compound & symmetry & system & method & remark & result \\
\hline
cubic rocksalt (B1) AlN with zinc and germanium substituting 4.17% and 4.17% of the cations, respectively & - & zero pressure, one Al$_{44}$Zn$_2$Ge$_2$N$_{48}$ SQS & LDA & the same calculation in r2SCAN+rVV10 missed its lab check & total energy relative to the wurtzite structure 265.2 meV per formula unit \\
amorphous In-Ga-Zn oxide (In:Ga:Zn = 4:2:3) & - & In atom (with a share of the trapped electrons; neighbours O at 2.13, 2.17 and 2.25 Å; nearest metal In at 2.95 Å; 1.88 Å from the defect) at an O vacancy with one H 3.5 Å away (charge -1; as H on metal; the missing O was bonded to 3 In and 1 Zn; the metals nearest to the vacant site are In at 1.9 Å, In at 2.2 Å, In at 2.2 Å, In at 2.4 Å and Zn at 2.9 Å) & HSE06 ΔSCF on r2SCAN geometries & not checked against measurements; a learned potential made the glass; it may ionize in a larger cell; metals trap two of the electrons, and in HSE06 such forms are almost never as stable as charge +1; without the cell's charged background, about 0.2 eV higher per unit of positive charge & ΔE$_B$(In 3d) with respect to the pristine-film In average -0.56 eV \\
Si$_{0.5}$Ge$_{0.5}$(100)-(2×1) slab with every dimer atom bonded to a single Cl & - & etch step Cl(g) → Cl (on its neighbour Si), with none of the surface's bonds parted (the first reaction of Cl• near the Si-Si back bond of (*Ge)(*GeCl)(*Si)SiCl), A = 1.22 nm² per surface cell & HSE06-D3(BJ)//r2SCAN+rVV10 with a CCSD(T) cluster correction & not checked against measurements; one random arrangement of the alloy; without the halogen atom's spin-orbit coupling & E$_{ads}$ before reaction (negative = bound) -0.19 eV \\
layer of (100)-oriented o-Hf$_{0.5}$Zr$_{0.5}$O$_2$ with an amorphous SiO$_2$ underlayer & - & Si atom (bonded to 2 O at 1.65 to 1.74 Å, 1 Hf at 2.60 Å and 1 Zr at 2.76 Å; 1.0 Å from the defect's centre; 0.1 Å into the amorphous SiO2 from the interface) at an O vacancy (charge -2; 0.4 Å into the orthorhombic Hf0.5Zr0.5O2 from the interface) in a stack & PBEsol ΔSCF on HSE06 geometries & atoms' shifts narrowly missed their lab check; one small model of the interface; the alloy is an ordered stand-in; the frozen core made Si's shifts 12% too large in test molecules & Si 2p core-level shift (CLS) referenced to the same atom in the defect-free cell -3.74 eV; initial-state Si 2p binding energy shift relative to the same atom in the defect-free structure -2.73 eV; core-hole screening contribution to the Si 2p shift with respect to the same atom in the absence of the defect -1.01 eV \\
amorphous In$_3$GaZn$_2$O$_8$ with an amorphous HfO$_2$ overlayer & - & O vacancy (charge +2; 0.1 Å into the amorphous HfO2 from the interface; nearest its centre are O at 1.0 Å, Hf at 2.2 Å and Hf at 2.3 Å) in a stack & PBEsol on HSE06 geometries & atoms' shifts narrowly missed their lab check; one small model of the interface; includes a wider rearrangement of the stack; atoms move off their sites & change in initial-state O 1s binding energy caused by the defect at one atom 1.0 Å from its centre 0.65 eV; change in initial-state Hf 4f binding energy caused by the defect at one atom 2.2 Å from its centre 0.35 eV; change in initial-state Hf 4f binding energy caused by the defect at one atom 2.3 Å from its centre 0.03 eV; change in initial-state Zn 2p binding energy caused by the defect at one atom 2.4 Å from its centre 1.27 eV; change in initial-state Zn 2p binding energy caused by the defect at one atom 2.6 Å from its centre 0.24 eV; change in initial-state O 1s binding energy caused by the defect at one atom 2.7 Å from its centre 0.24 eV \\
surface reaction HfI$_4$* + SiH$_3$* → HfI$_3$* + SiH$_3$I* on the Si-terminated HfSi(210) surface (axes b < c < a) & - & - & RPBE//rev-vdW-DF2 & - & E$_{act}$ vs. separately adsorbed reactants 0.68 eV \\
GeAsSe & Pnna & substitutional bismuth impurity at the selenium site ($\mathrm{Bi_{Se}}$) & DD-RSH-CAM & a further charge may be stable; this method missed its lab check & lowest thermodynamically stable charge state -1 e \\
clean wurtzite ZnO(10$\bar{1}$0) & - & ordered monolayer of the thiol C7H8S (R-SH → RS* + H*, R = benzyl, H* on a surface anion) & optB88-vdW on rev-vdW-DF2 geometries & not checked against measurements; a small difference, which magnifies errors & reaction energy ΔE$_r$ per molecule inserted into the monolayer (from 2.39 to 2.98 molecules/nm², negative if downhill) -1.9 eV; reaction energy ΔE$_r$ per molecule inserted into the monolayer (from 2.98 to 3.98 molecules/nm², negative if downhill) -2.3 eV \\
Ag diffusion along the coincidence interface of Cu(111) with Ru(0001) & - & matched at 13:12 surface cells, rotated by 16.1°, Ru strained by -2.7% and -2.7% & PBEsol & the same calculation in r2SCAN missed its lab check; an idealized interface & solute segregation energy from the preferred site in bulk copper (negative for binding) -0.04 eV \\
the aqueous cleavage of the Si-O bond of Si(OSiH3)2(OH)-OH (a cluster model of SiO2) by HF with H3PO4 & - & 3 further explicit waters, etchant at 1 mol/L, its parts already together, associative path & r2SCAN-D4/SMD//B3LYP-D4 & this method missed its lab check; in ωB97M-V/SMD it lies below a neighboring minimum, so is no barrier from that side & relative Gibbs energy of TS2 (hydrogen transfer, 25 °C, separated reactants as zero) 17.8 kJ mol⁻¹ \\
splitting of Co(CH$_2$CHCH$_2$)(CO)$_3$* into Co(CH$_2$CHCH$_2$)(CO)$_2$* and CO* on the silicon-terminated (111) face of CoSi$_2$ already carrying 6.1 adsorbed iodine atoms per square nanometer & - & lateral cell area: 1.49 nm² & rev-vdW-DF2 & this method missed its lab check on clean surfaces' barriers; the barrier may be far too high, as the path may not begin at the reactant's lowest pose; the layer rearranges into a higher form than its reference, and a lower one may exist; the search may have missed a lower arrangement of the layer; no saddle was found on the path & barrier along the proposed path, relative to the adsorbed reactant 0.87 eV; highest energy on the proposed pathway, relative to the vapour-phase reactant 0.43 eV \\
am-Ta$_2$O$_5$ with a surface OH concentration of 4.7 per nm² & - & Mo atom (bonded to 2 O and 2 Cl, and to 2 O of the surface) of intact adsorbed MoO2Cl2, adsorbed at a surface density of 0.79 × 10¹⁴ per cm² & r2SCAN ΔSCF on r2SCAN+rVV10 geometries & not checked against measurements; one small patch, and a learned potential made the glass; the surface is metastable, as it has a lower form; less sure for a transition metal in a compound & Mo 3d5/2 core-level shift in the initial-state approximation, referenced to Mo with 2 O and 2 Cl bonded neighbours in gaseous MoO$_2$Cl$_2$ -0.34 eV \\